DFT results

We ran MACE-MPA-0 (machine-learned potential) on monoclinic niobium ditelluride [C2/m, monoclinic] and found that its ΔHf is -0.5 eV per atom.